Simulation summary

Within PBE0-D3(BJ), the gas-phase reaction Mo(CO)5(CNMe) → Mo(CO)5 + CNMe (CNMe: methyl isocyanide) is found to have a Mo-L bond length in the reactant (L = leaving ligand, bound through C) of 2.111 Å, a total WMBO to the leaving ligand of 0.64, a relaxed force constant of the breaking bond of 174 N/m, a QTAIM charge of the leaving ligand in the reactant of -0.06 e and a vertical bond dissociation energy, electronic energy only of 203 kJ mol⁻¹.

Within PBE0-D3(BJ), the gas-phase reaction MoEt5 → MoEt4 + Et is found to have a Mo-L bond length in the reactant (L = leaving ligand, bound through C) of 2.154 Å, a total WMBO to the leaving ligand of 0.86, a relaxed force constant of the breaking bond of 181 N/m, a QTAIM charge of the leaving ligand in the reactant of -0.28 e and a vertical bond dissociation energy, electronic energy only of 228 kJ mol⁻¹.